[r2SCAN meta-GGA] Cs2WOCl5 (space group I4mm, No. 107): frequency of the lowest Γ-point optical mode (negative values denote imaginary frequencies) = 28.86 1/cm
[LDA (VWN)] Au3Zn (space group P4/mmm, No. 123): DOS within ~0.2 eV of E_F = 0.287 states/eV per atom, average Fermi velocity = 10.94 10⁵ m/s
[PET-MAD-S 1.6 (machine-learned potential)] K2HSBr (space group P21/m): enthalpy of formation = -1.4 eV atom⁻¹
[PET-MAD-S 1.6 (machine-learned potential)] ordered Sr0.5Ca0.5Cl2 (space group P4/nmm, No. 129), superlattice with 2/2 periodicity: compression modulus = 42 GPa
[GW (G0W0 from HSE06)] RbMgAgTe2 (space group I-4m2, No. 119): computed E_gap = 2.8 eV
[AM05] Pt2AuZn3 (space group P4/mmm), at 3 GPa: atomic volume = 14 Å³ per atom
[HSE06 hybrid DFT] Zn3SSe2 (space group P3m1): atomic volume = 22 Å³ per atom
[r²SCAN+D3(BJ)-ATM] ordered InSi0.5Ge0.5O3 (space group P31m, No. 157): enthalpy of formation = -1.9 eV atom⁻¹